rSCAN predicts that I substituting for S (6-fold site) in a sheet of Sb2S3 (under -0.5% of biaxial strain in its plane, 16.7% I) (remark: doubtful: the moment doesn't fit the electron count, so bands are partly filled on this k-mesh) has a net spin moment of the cell of 0.500 μB and a largest spin moment on one atom of 0.136 μB.
r2SCAN meta-GGA predicts that the (100) surface of VWSi4 in Cmmm (11.2 Å film) has a surface energy of 2.3 J/m2.